Simulation summary

According to TM, SbCrF6 (#148) has a net magnetic moment of 0.4 μB/atom.
According to WC, ε-Fe3N has a net magnetic moment of 1.5 μB/atom. Experimentally, Fe3N (P6322) has a saturation moment per atom of 1.51 μB (average per Fe atom).
According to GGA-PBEsol, NiPd5 (#65) has a net magnetic moment of 0.4 μB/atom.
At the rVV10+SOC level, MnCuSe2 (P-4m2) shows a net magnetic moment of 1.0 μB/atom.
According to WC, Nd2AuZnSi2 (#187) (at 4 GPa) has a net magnetic moment of 1.2 μB/atom.
At the r2SCAN meta-GGA level, Zr6Cr3Ir2Pt (#65) shows a net magnetic moment of 0.3 μB/atom.
At the r2SCAN+SOC level, MgVO3 (#63) (-3% uniaxial strain along [001], other dimensions held) shows a net magnetic moment of 0.2 μB/atom.
According to HSE06 hybrid DFT, CoAu2CuSn2 (Immm) (remark: not the ground state) has a net magnetic moment of 0.3 μB/atom.
According to rev-vdW-DF2, Ru2Si3 (#139) has a net magnetic moment of 0.1 μB/atom.
At the HSE06 hybrid DFT level, Mn3Co4Ge (I4/mmm) (+1.6% biaxial strain in the (100) plane) shows a net magnetic moment of 2.3 μB/atom.
At the GGA-PBEsol level, Ba2CoSbO6 (#225) (remark: not the ground state) shows a net magnetic moment of 0.4 μB/atom.
According to PBEsol+SOC, Fe4BiAs (#74) has a net magnetic moment of 1.7 μB/atom.
According to vdW-DF2, V2TiReS8 (#25) has a net magnetic moment of 0.1 μB/atom.
At the LAK level, SbFeO3 (#6) (remark: not the ground state) shows a net magnetic moment of 1.0 μB/atom.
At the HSEsol level, Co5PtNi2 (#139) shows a net magnetic moment of 1.5 μB/atom.
According to SOGGA11, Mn2PtNi9 (#164) has a net magnetic moment of 1.1 μB/atom.
At the B3PW91 level, Bi2CrInO6 (R3) shows a net magnetic moment of 0.3 μB/atom.
According to GGA-PBEsol, Zr6Ga2FeN3 (C2/m) has a net magnetic moment of 0.1 μB/atom.
According to rVV10+SOC, NbV2S6 (#148) has a net magnetic moment of 0.2 μB/atom.
According to r2SCAN meta-GGA, Ni5Sn (#65) has a net magnetic moment of 0.4 μB/atom.
According to Hartree-Fock, RbIrF6 (R-3m) has a net magnetic moment of 0.2 μB/atom.
According to SCAN+rVV10, MnAu2Ga (#225) (+2.4% uniaxial strain along [110], other dimensions held) has a net magnetic moment of 1.0 μB/atom.
At the PBEsol+SOC level, Fe3MgSn2 (#191) shows a net magnetic moment of 0.9 μB/atom.
At the optB86b-vdW+SOC level, Co2Pd3Pt3 (#69) shows a net magnetic moment of 0.7 μB/atom.